DFT results

Crystal  Space group  Functional  Hole eff. mass (directional harmonic avg.) [mₑ]  Shear modulus (VRH average) [GPa]  Hill-averaged Young's modulus [GPa]  c11 [GPa]  c12 [GPa]  c13 [GPa]
Be1 Cd1 P4 Si2  I4̄, tetragonal  DFT (PBEsol)  0.304  52.20  131.1  138.0  62.52  66.17